Computed values

Calculations on STF-type SiO2 (308 K, 2 bar) (10% CF4 in N2, desorption at 0.02 bar) with VASP (PBE-D3) yield a working capacity ΔN of 0.186 mmol/g and a fraction desorbed of 71.4 %.